Simulation summary

ordered Sn0.2Ge0.1Si0.7 (Cm), -1% biaxial strain in the (010) plane | PET-OMat-S (machine-learned potential) | strain energy: 2.394 meV atom⁻¹ | mean biaxial stress (tension positive): -1.613 GPa
SnTaS3Te (P3m1) | DFT (PBEsol) | calculated energy band gap: 0.00 eV
NbGaNa8O8 (C2/m) | DFT (PBE) | average of the 4 shortest interatomic distances from the Na site: 2.331 Å
Ga6InAs7 (R3m), at 6 GPa | DFT (PBEsol) | relative volume variation: -7.304 %
PtRu (P4/mmm), -0.8% biaxial strain in the (001) plane | r2SCAN meta-GGA | average volume per atom: 14.3 Å^3/atom
BaCrO3 (Pm-3m), on the lattice of BaMoO3 | DFT-LDA | incompressibility: 120 GPa
MgLa4OS6 (P6_3mc) | DFT (PBE) | lowest optical phonon frequency at Γ (imaginary shown as negative): 24.45 cm-1
Co2PBr (P-6m2) | DFT (PBE) | lowest optical phonon frequency at Γ (imaginary shown as negative): 36.98 cm-1
cubic SnTe | DFT (PBEsol) | a-axis lattice constant: 6.282 Å | ρ: 6.599 g/cm³ | avg. NN distance rNN: 3.141 Å | shortest bond length from Sn to its first coordination sphere: 3.141 Å | longest Sn bond length in the first coordination shell: 3.141 Å [observed: a = 6.285 Å (NaCl type (B1)), density 6.45 g/cm³ (298 K)]
Fe3MoLi4P4 (Amm2) | SevenNet-l3i5 (machine-learned potential) (remark: without LO-TO splitting) | ω_max(Γ): 419 cm-1
ordered Zr0.5Ti0.5S2 (P-3m1), +2.4% biaxial strain in the (0001) plane, other dimensions held | PBE+D3(BJ) | avg. NN distance rNN: 2.507 Å | shortest bond length from S to its first coordination sphere: 2.465 Å | longest S bond length in the first coordination shell: 2.550 Å
ordered Cs0.25K0.75Cl (Pm-3m), +1.6% biaxial strain in the (001) plane | DFT (PBE) | average volume per atom: 37.1 Å^3/atom